Computed values

When the reaction Cl* + H* → HCl(g) (recombinative desorption) at two bonded surface atoms (In-Cl and N-H) on otherwise adsorbate-free InN(11-20) surface (A = 1.40 nm² per surface cell) is calculated with ωB97M-V//r²SCAN+rVV10 (remark: r2SCAN+rVV10 missed its lab check on barriers; no saddle was found), the ΔE‡ is 2.81 eV. We ran RPBE on r²SCAN geometries on Nb at an Ta site in a-Ni50Ta50 (averaged over the different sites) (remark: the same calculation in r2SCAN missed its lab check; a learned potential made the glass; only 1 site gave a value; sites were chosen for an easy hop of the host's atom) and found that its ΔQ relative to Ta self-diffusion (ΔEm − Eb, vacancy mechanism, Eb > 0 for attraction) is -0.08 eV. When near-interface Sc_Hf in an a-HfO2/a-SiO2 stack (d = 0.0 Å from interface 2 into a-HfO2, local coordination 7 × O) is calculated with DFT-HSE06 (remark: one site in one model), the net spin moment of the cell at charge 0 is 1 μ_B, the d_min of the Sc atom (bond to O, q = 0) is 2.019 Å, the IAO partial charge on Sc (charge state 0) is 1.47 e and the largest local magnetic moment by Hirshfeld analysis, on O, charge state 0 is 0.46 μ_B. We ran r²SCAN on HSE06 geometries on C on O's site next to Ge on Zr's site in monoclinic ZrO2 (space group P21/c) (charge -1, spin 1/2, on the O site with 4 Zr at a mean 2.21 Å, about C1 symmetry, nucleus: O with 3 Zr at 2.04 to 2.15 Å, 2.71 Å from the atom with the most spin) (remark: this charge is never the stable one; in a test radical the isotropic part was over 25% off the all-electron value) and found that its ¹⁷O isotropic hyperfine coupling constant is -8.96 MHz and its ¹⁷O anisotropic HFCC A_aniso (A∥ = A_iso + 2A_aniso) is -2.94 MHz. When a Hf atom (bonded to 4 I, and to 2 F of the surface) of intact adsorbed HfI4 on fluorinated monoclinic HfO2(-111) with a surface F density of 18.3 × 10¹⁴ cm⁻² (0.76 nm⁻² coverage) is calculated with r²SCAN on r²SCAN+rVV10 geometries (remark: the surface is metastable, as it has a lower form; at best metastable, as a reacted form is lower; a bond of the surface opens), the Bader charge on Hf in the ground state is 2.17 e, the Bader charge of Hf with the core hole (hole charge included) is 1.98 e and the adsorbate Bader electron gain in the core-hole state (overstates charge transfer) is 0.17. We ran RPBE-D3//r²SCAN+rVV10 on BF3 adsorbed on bare β-Si3N4(0001) (coverage 0.67 per nm², intact) (remark: not checked against measurements; the surface is metastable, as it has a lower form; at best metastable, as a reacted form is lower in r2SCAN+rVV10) and found that its ΔE_ads (negative means binding) is -0.30 eV. When an adatom of fluorine on the (100)-oriented copper surface (fluorine in the energetically favored site, area density 1.7 nm⁻²) is calculated with BEEF-vdW on rescaled rev-vdW-DF2 geometries (remark: the same calculation in rev-vdW-DF2 missed its lab check on pure metals; has an imaginary mode, so a lower structure may lie near), the E_ads (F, ref. HF − ½ H2 gas), negative if exothermic is -0.38 eV. We ran LAK on r²SCAN geometries on an O atom (bonded to 3 Zn; 3.56 Å from the defect) at interstitial H (charge +1; as a hydroxyl; nearest metals Zn at 2.2 Å, Zn at 2.4 Å, Zn at 2.4 Å, Zn at 2.5 Å and Zn at 3.2 Å) in amorphous In-Ga-Zn-O (In:Ga:Zn = 2:1:3) (remark: such values missed their lab check; a learned potential made the glass; includes a lasting rearrangement of the glass) and found that its oxygen-17 quadrupolar coupling C_Q is 4.39 MHz. We ran DFT (LDA) on a perovskite cell of 8 PbTiO3 units with 4 of its titanium atoms replaced by zirconium (unstressed Cc phase, one quasi-random configuration, a ≤ b ≤ c in the pseudocubic frame) (remark: not checked against measurements; the cell is polar, so this may be a frozen ferroelectric's response; includes local shifts around the defects) and found that its ionic dipole moment per unit volume from formal charges is 43.4 μC/cm2. When the reaction Ir(acac)(CO)2* + O* → Ir(CH3C(O)CC(CH3)O)(CO)2* + OH* on Ir(211) precovered with 7.7 O per nm² (1.82 nm² cell, acac: acetylacetonate) is calculated with optB88-vdW//rev-vdW-DF2 (remark: the same calculation in rev-vdW-DF2 missed its lab check on clean surfaces' barriers), the ΔEa,app (covered − clean), with gas-phase reference states is 1.60 eV. When the reaction AlCl2* → AlCl* + Cl* (decomposition of an adsorbed fragment; the group's Cl moves to a surface Ge atom that is bonded to its site, and its Al atom bonds to a surface Ge atom that is two bonds from its site) at neighbouring atoms of two dimers in one row (Ge-AlCl2 and Ge-Cl) on Ge(001) 2×1 surface without co-adsorbates (A = 2.56 nm² per surface cell) is calculated with rev-vdW-DF2//r²SCAN+rVV10 (remark: not checked against measurements; a state with two lone dangling bonds may have a lower, spin-polarized form; the surface rearranged as it relaxed), the ΔE_rxn is 1.23 eV. We ran RPBE on r²SCAN geometries on vacancy-assisted Ag migration in titanium monosilicide (space group Pnma) (on the Ti site, paired with a V_Ti, axes b < c < a) (remark: not checked against measurements; activation energies built on it missed their lab check) and found that its Em along [010] is 3.03 eV, its upper bound on the barrier to 3D long-range migration, Em is 3.45 eV and its energy of the highest solute–vacancy exchange transition state above the lowest-energy solute–vacancy pair is 1.79 eV. When a Zn atom (bonded to 4 O; to 5 O without the defect; 2.46 Å from the defect) at an O vacancy holding two H (charge 0; as two H on metals; the missing O was bonded to 3 In and 1 Zn; nearest metals In at 2.0 Å, In at 2.1 Å, In at 2.4 Å, Zn at 2.7 Å and In at 3.3 Å) in amorphous indium-zinc oxide (2:1 In:Zn) is calculated with DFT-r2SCAN (remark: such values missed their lab check; a learned potential made the glass), the ⁶⁷Zn quadrupole coupling C_Q (eQV_zz/h) is 30.3 MHz and the asymmetry ηQ of the quadrupole coupling tensor is 0.74. We ran DFT-HSE06 on Mg on Al's site next to Zn on Al's site in wurtzite AlN (space group P63mc) (charge +1, spin 3/2, about C1 symmetry, nucleus: Al with 4 N at 1.87 to 1.91 Å, 1.91 Å from the atom with the most spin, mean of 2 alike) (remark: the ground state is unsure; the isotropic part lacks core polarization) and found that its ²⁷Al Fermi contact coupling A_iso is -8.52 MHz and its ²⁷Al anisotropic hyperfine constant b (A∥ = a + 2b) is 0.37 MHz. We ran r²SCAN+rVV10 on the etch step ClF3(g) → ClF (on 1 N) + 2 F (each on 1 Ga) (ClF3 breaking its Cl-F bond) on bare (10-10) surface of GaN (simulation cell of 0.99 nm²) (remark: not checked against measurements; no saddle was found; the path was followed in a higher electronic state) and found that its reaction barrier relative to the initial structure of the pathway is 0.00 eV. When N incorporated on the O sublattice next to Ca incorporated on the Al sublattice (N_O–Ca_Al) in α-aluminum(III) oxide (in the q = 0 charge state) is calculated with DFT-r2SCAN, the Al Bader charge (one atom, 4.6 Å from the defect center) is 2.50 e.